DFT results

At the r2SCAN level, orthorhombic Ag₂CdGeSe₃Te [Amm2] shows an electronic density of states near the Fermi level (within about 0.4 eV) of 0.273 states/eV per atom.

According to PET-OMat-S (machine-learned potential), hexagonal Zr₆MnSi₂ [P6̄2m] has a B0 of 112 GPa.